Simulation summary

| crystal | symmetry | case | method | remark | electron affinity χ [eV] |
|---|---|---|---|---|---|
| Rb2AgAuH6 | I4/mmm | (100) surface, 11.7 Å film | r²SCAN | - | 2.0 |
| KLi2LuSb2 (potassium lithium lutetium antimonide) | P-3m1 | (11-20) slab, slab thickness = 4.6 Å | r²SCAN | - | 2.4 |
| silver gallium ditelluride(010) | P2_1/c | slab thickness = 8.2 Å | HISS | - | 3.7 |
| Cd2STe | Pmn21 | (100) surface, 10.9 Å film | BLYP+D3 | - | 3.7 |
| Ga2Al2PSb3 | Cm | (010) surface, 6.3 Å film | PBEsol | - | 4.8 |
| MgYCuP2 | P3m1 | (11-20) surface, 12.0 Å film | r2SCAN+D3(BJ) | - | 3.1 |
| Sn2PtS5Se | - | neutral Sn vacancy (next to 5 S and 1 Se) in a sheet, 27-atom cell | HSE12 | doubtful | 5.3 |
| SnTiO3 (tin titanium oxide) | - | 2D form | HSE06 | - | 2.7 |